First-principles data

When Li2YAsO4 (P2/m) is calculated with HSE06+BSE, the median energy of the optical transitions is 6.025 eV.
When lithium niobate-type ZnGeO3 (-2.4% (11-20) biaxial strain, out-of-plane dimension fixed) is calculated with r2SCAN meta-GGA, the median energy of the optical transitions is 11.16 eV, the energy relative to the unstrained cell is 19.59 meV/atom and the mean in-plane stress, positive in tension is -13.92 GPa.
When 2H-YCuO2 (#194) (-1.5% biaxial strain parallel to (0001)) is calculated with DFT (PBEsol), the median energy of the optical transitions is 6.166 eV, the energy relative to the unstrained cell is 4.517 meV/atom and the mean in-plane stress, positive in tension is -3.057 GPa.
When HgCN2 (#14) (-1.5% biaxial strain parallel to (001)) is calculated with optPBE-vdW, the median energy of the optical transitions is 5.845 eV, the energy relative to the unstrained cell is 1.873 meV/atom and the mean in-plane stress, positive in tension is -1.095 GPa.
We ran r2SCAN meta-GGA on SrTaNO2 (#26) and found that its median energy of the optical transitions is 6.450 eV.
We ran mTASK on Cs6OTe2 (#164) (P = 0.5 GPa) and found that its median energy of the optical transitions is 8.257 eV.
We ran r2SCAN meta-GGA on HgZn5S5Se (#156) (-2.4% uniaxial strain parallel to [0001]) and found that its median energy of the optical transitions is 6.374 eV, its energy relative to the unstrained cell is 4.631 meV/atom and its uniaxial stress, positive in tension is -2.784 GPa.
When NaCd2InS4 (#38) is calculated with HSE06 hybrid DFT, the median energy of the optical transitions is 6.615 eV.
We ran rev-vdW-DF2 on SbNO2F6 (#65) (P = 8 GPa) and found that its median energy of the optical transitions is 9.601 eV.
We ran HSE06+BSE on In2GaAlN4 (#38) (-1% uniaxial strain parallel to [100]) and found that its median energy of the optical transitions is 6.219 eV.
When H2Ca2O3 (#164) (+1.6% uniaxial strain parallel to [11-20]) is calculated with rev-vdW-DF2, the median energy of the optical transitions is 9.418 eV, the energy relative to the unstrained cell is 0.884 meV/atom and the uniaxial stress, positive in tension is 1.741 GPa.
When Lu2MoWN6 (R3) is calculated with DFT (PBEsol), the median energy of the optical transitions is 3.293 eV.